Calculations on a rearranged form of amorphous SiO2 with F, after replacing 2.8 O per nm² by 2 F each (1.45 nm² cell) with rev-vdW-DF2//r2SCAN+rVV10 (remark: one patch of a glass that a learned potential made) yield a shift of the vacuum level from the unmodified surface (against the potential deep in the slab) of 0.03 eV.